DFT results

PBEsol gives Ga₆In₃Mg₆Tl [C2] an average distance from In to its 12 nearest neighbors of 3.159 Å and an average distance from Tl to its 12 nearest neighbors of 3.165 Å.